Au₂Cu₃In [P6̄2m], (101̄0) face, 4.2 Å slab by HSE06 → calculated band gap 0.0 eV
RaB₂PbO₆ [R3̄], neutral F at an interstitial site (Fᵢ), pure-element reservoirs, 30-atom supercell by PBEsol → energy of formation -0.7 eV